Calculated properties

| crystal | space group | theory | mean radius of the first coordination shell around the platinum site [angstrom] |
|---|---|---|---|
| Nb3Pt3SnGeSi2 | Pm | r2SCAN | 2.605 |